First-principles data

[HISS] Co2NiPt (space group I4/mmm), -3% biaxial strain in the (100) plane: calculated band gap Eg = 0.00 eV
[HSE06] α′-CoFe, -2.4% biaxial strain in the (110) plane: calculated band gap Eg = 0.00 eV [measured: unstrained CoFe (phase not stated): band gap 0 eV (metallic, no gap)]